Simulation summary

| Formula | Space group | Theory | Mass density [g/cm³] | Decomposition energy ΔEd (compound minus competing phases) [meV/atom] | E_coh per atom [eV per atom] | Fermi-level density of states [per eV per atom] |
|---|---|---|---|---|---|---|
| MgCr2Te3 | P63/mmc | DFT (r2SCAN) | 5.76 | 75 | 3.13 | 0.28 |